DFT results

B on Si's site next to Ge on Si's site in β-Si3N4 in P63/m (charge 0, spin 1/2, about Cs symmetry, nucleus: Si with 4 N at 1.73 to 1.76 Å, 3.22 Å from the atom with the most spin, mean of 2 alike) was studied in r²SCAN on HSE06 geometries (remark: the isotropic part lacks core polarization), where its Si-29 contact hyperfine constant equals 5.22 MHz and its axial component b of the ²⁹Si hyperfine tensor (A∥ = a + 2b) equals -0.55 MHz. The reaction Si-H* + SiH3(NiPr2) → Si-NiPr2* + SiH4 (ligand's swap with surface hydrogen) on Si(100)-(2×1):H (one H per dimer atom) (A$_{cell}$ = 1.18 nm²) was studied in r²SCAN+rVV10, where its change in outward electric dipole moment per cell on forming the activated complex from the unreacted surface equals 0.23 e Å, its Hirshfeld charge on the reacting H atom in the transition state equals -0.11 e, its Hirshfeld charge on the reacting N atom in the transition state equals -0.10 e and its outward dipole of the supercell after the reaction and removal of any gaseous by-product, minus that of the pre-reaction surface equals 0.34 e Å. Zr-site Pt in ordered Hf$_{0.5}$Zr$_{0.5}$O$_{2}$ in P$\bar{1}$, #2 (chemically ordered alloy) was studied in r²SCAN with HSE06 band edges (remark: spin-orbit coupling matters here, and is left out; less sure for a partly filled d or f shell; the host's gap may be too narrow), where its E(+/0) - E$_{VBM}$ equals 0.99 eV, its donor ionization energy (+/0) equals 4.39 eV, its E(0/2−) - E$_{VBM}$ equals 2.94 eV and its E$_{CBM}$ - E(0/2−) equals 2.44 eV. Within r²SCAN with HSE06 band edges + a hydrogenic model with r²SCAN's band mass, Te on As's site in Ga7AlAs8 in F-43m (an ordered alloy, on the 16e site with 4 Ga neighbours at a mean 2.46 Å) (remark: spin-orbit coupling matters here, and is left out; this method missed its lab check) is found to have an E(+/0) - E$_{VBM}$ of 1.48 eV and a donor ionization energy (+/0) of 0.01 eV. Within RPBE//rev-vdW-DF2, an adlayer of Cp on Al-terminated Ni$_{2}$Al$_{3}$(10$\bar{1}$1) (slab cell with a surface area of 1.21 nm²) (remark: not checked against measurements) is found to have an average formation energy per adsorbate at a coverage of 0.8 nm⁻², relative to gas-phase CH$_{4}$ and H$_{2}$ of 5.74 eV, an average formation energy per adsorbate at a coverage of 1.7 nm⁻², relative to gas-phase CH$_{4}$ and H$_{2}$ of 5.90 eV, an average formation energy per adsorbate at a coverage of 2.5 nm⁻², relative to gas-phase CH$_{4}$ and H$_{2}$ of 6.10 eV, an average formation energy per adsorbate at a coverage of 3.3 nm⁻², relative to gas-phase CH$_{4}$ and H$_{2}$ of 6.44 eV, an average formation energy per adsorbate at a coverage of 4.1 nm⁻², relative to gas-phase CH$_{4}$ and H$_{2}$ of 6.76 eV and an average formation energy per adsorbate at a coverage of 5.0 nm⁻², relative to gas-phase CH$_{4}$ and H$_{2}$ of 7.23 eV. Within ωB97M-V/SMD//B3LYP-D4 with no outer waters, the water-solvated [WO(C$_{7}$H$_{4}$O$_{3}$)(OH)$_{2}$(H$_{2}$O)] complex (distorted octahedral, singlet, ligand bound by 1 carboxyl O and 1 phenolic O; ligand, in any protonation state: salicylate) is found to have an intrinsic atomic orbital (IAO) charge of the W atom of 2.13 e, an intrinsic atomic orbital charge on the salicylate ligand of -1.01 e, a sum of IAO atomic charges over the coordinated water molecule of 0.14 e, a mean IAO charge of the hydroxo ligands of -0.33 e, a q$_{IAO}$(O$_{oxo}$) of -0.59 e and a highest IAO charge on any H atom of 0.439 e. Within LAK on r²SCAN geometries, an In atom (bonded to 6 O at 2.14 to 2.27 Å) in amorphous In-Ga-Zn oxide (In:Ga:Zn = 2:1:3) (defect-free, quenched sample 4) (remark: such values missed their lab check, which had only other elements; a learned potential made the glass) is found to have a ¹¹⁵In NMR quadrupolar coupling parameter C_Q of -102 MHz. Within RPBE on r²SCAN geometries, N-site Ga in cubic zirconium(III) nitride in Fm$\bar{3}$m, #225 (Δμ$_{i}$ ≤ 0 and vacancy E$_{f}$ ≥ 0 as the only bounds on the rich limits, no limits from other compounds) (remark: not checked against measurements) is found to have a heat of solution of bulk gallium at the Zr-rich limit of 3.27 eV and a heat of solution of bulk gallium at the N-rich limit of 5.24 eV. Within RPBE on r²SCAN geometries, the recoil ejection of N from the surface of N/Mo(110) at a coverage of 7.2 atoms/nm² (0.84 nm² slab at 0 K, outermost N launched along the outward normal, 3 bonds to substrate Mo) (remark: the same calculation in r2SCAN missed its lab check on differences between elements' cohesive energies) is found to have an energy to remove a neutral N atom to infinity without relaxation of 6.20 eV. Within LAK ΔSCF on r²SCAN geometries, an In atom (with a share of the trapped electrons; neighbours O at 2.05, 2.08 and 2.14 Å; nearest metal In at 2.78 Å; 5.04 Å from the defect) at interstitial H (charge -1; as a hydroxyl; nearest metals Zn at 2.4 Å, In at 2.5 Å, Zn at 2.8 Å, Zn at 2.8 Å and Zn at 2.9 Å) in a-In-Zn-O (cation ratio In:Zn = 2:1) (remark: not checked against measurements; a learned potential made the glass; it may ionize in a larger cell; metals trap two of the electrons, and in HSE06 such forms are almost never as stable as charge +1; includes a lasting rearrangement of the glass; without the cell's charged background, about 0.2 eV higher per unit of positive charge) is found to have an In 3d binding energy relative to the average for indium in the defect-free film of -0.11 eV. Within HSE06, a near-interfacial O vacancy in the HfO$_{2}$/GaAs(001) heterostructure (Ga-terminated substrate) (1.1 Å into the amorphous HfO2 from interface 2, the lower cation-terminated (001) face of GaAs against HfO2, at a site bonded to 1 Ga + 2 Hf) (remark: one site in one model; one charge is only metastable; includes a wider rearrangement of the stack; the defect moves or rebonds away from this site; not converged with the cell's size; a lower structure may be missing; this method missed its lab check) is found to have an E(+2/0) − E$_{V}$, with E$_{V}$ of amorphous HfO$_{2}$ of 4.19 eV and an E$_{c}$ − E(+2/0), amorphous HfO$_{2}$ of 1.37 eV. Within optB86b-vdW on r²SCAN geometries, vacancy-mediated migration of Cr in hexagonal dipalladium silicide in P$\bar{6}$2m, #189 (substitutional on the Pd site, paired with V_Pd) (remark: the same calculation in r2SCAN missed its lab check) is found to have a diffusion activation energy at constant vacancy concentration of 1.11 eV. Nb on Cu's site in Cu2O in Pn-3m was studied in r²SCAN, where its nearest-neighbour Nb–O distance, charge state 0 equals 1.77 angstrom, its displacement of Nb from the lattice site in charge state 0 equals 0.22 angstrom, its nearest-neighbour Nb–O distance, charge state -1 equals 1.77 angstrom, its displacement of Nb from the lattice site in charge state -1 equals 0.26 angstrom, its nearest-neighbour Nb–O distance, charge state -2 equals 1.81 angstrom and its displacement of Nb from the lattice site in charge state -2 equals 0.24 angstrom. Within r²SCAN, a suspended (11$\bar{2}$0)-oriented film, 0.68 nm in thickness, of hexagonal elemental ruthenium in P6$_{3}$/mmc, #194 (slab of 5 atomic layers, ordered Cl adlayer (5 atoms/nm²) on the top surface, 300 K, transport along [0001]) (remark: not checked against measurements; magnetic here, unlike the bulk, perhaps spuriously; functionals differ widely on its moments) is found to have a ballistic conductance normalised to width of 7.35 G₀/nm, a ballistic conductance per unit area of 0.841 ×10¹⁵ S/m², a (G$_{bal}$/A)/(G$_{bal}$/A)_bulk of 0.501, a relative conductivity σ/σ$_{bulk}$ (constant-τ approximation, same τ for both) of 0.211, a percentage of ballistic conductance carried by majority-spin electrons of 52 % and a ballistic conductance normalized to the clean-film value in the same crystallographic direction of 0.758. 6-layer WSe$_{2}$ in the AbA CaC AbA BcB CaC AbA stacking sequence (site letters run upward through the stack, cations lowercase and anions uppercase) was studied in optB86b-vdW (remark: not checked against measurements; sensitive to the choice of valence shells), where its binding energy per pair of adjacent layers equals 24.85 meV Å⁻². Within PBEsol on HSE06 geometries, Al-site Tc in wurtzite aluminium nitride (charge -2, spin 2, about Cs symmetry, nucleus: Al with 4 N at 1.87 to 1.90 Å, 5.09 Å from the atom with the most spin, mean of 2 alike) (remark: the isotropic part lacks core polarization) is found to have an isotropic ²⁷Al HFCC of 5.05 MHz and a ²⁷Al dipolar hyperfine coupling b (A$_{∥}$ = a$_{iso}$ + 2b) of 0.35 MHz.